DFT results

| Compound | System | Theory | Remark | Emission linewidth at 0 K for hole capture by the -2 charge state [eV] |
|---|---|---|---|---|
| monoclinic HfO2 | Ag at the Hf position, total spin moment of 0 μB in the -1 charge state and 1 μB in the -2 charge state | DD-r²SCAN | the host also self-traps holes; such values missed their lab check | 0.49 |